r²SCAN+D3(BJ) run on NbW in Cmme finished: theoretical band gap = 0.00 eV